Simulation summary

[HSE06 ΔSCF on r2SCAN geometries] α-quartz SiO2 (space group P3221), C on Si's site next to F on O's site, charge +1, atom: F with 1 Si at 1.60 Å, part of the defect (remark: such values missed their lab check, which had only other elements): F 1s core-level shift with respect to F_O in the +1 charge state = -2.80 eV
[optB88-vdW//r2SCAN+rVV10] Cu(111) (clean surface), reaction MoCl5 → MoCl4* + Cl* at a full inhibitor layer of pyridine (bound by pyridine → C5H4N* + ½ H2; 4.7 per nm²), cell footprint 1.48 nm² (remark: not checked against measurements; from a constrained structure, not a true saddle; the inhibitors move aside, over an unknown barrier; the top may be a constrained point on the way into the layer): ETS − E(separated reactants) = -0.76 eV, inhibitor-induced shift in transition-state energy (inhibited minus uninhibited surface, each at its best site) = 1.68 eV
[r2SCAN meta-GGA] amorphous Ga2O3, Ga atom (with a share of the trapped electrons; neighbours O at 1.86, 1.94, 1.94 and 2.12 Å; nearest metal Ga at 2.54 Å; 1.7 Å from the defect) at an O vacancy (charge 0; the missing O was bonded to 3 Ga; nearest metals Ga at 1.5 Å, Ga at 1.7 Å, Ga at 2.0 Å, Ga at 2.8 Å and Ga at 3.1 Å) (remark: such values missed their lab check; a learned potential made the glass): ⁷¹Ga quadrupole coupling constant (C_Q) = -14.9 MHz, η (EFG) = 0.59
[transition-state theory on optB88-vdW//r2SCAN+rVV10] W(110) (clean surface), reaction HfCl4 → HfCl3* + Cl* at a full inhibitor layer of methanesulfonic acid (bound by MeSO3H → CH3SO3* + ½ H2; 6.1 per nm²), 10 Pa gas pressure, 1.48 nm² cell (remark: not checked against measurements; a product has no bond to the surface, and might desorb; an inhibitor lifts off the surface, over an unknown barrier; from a constrained structure, not a true saddle; includes a rearrangement of the surface; the inhibitors move aside, over an unknown barrier; with estimated vibrations): lg(k_rev/s⁻¹), T = 250 °C = 5.9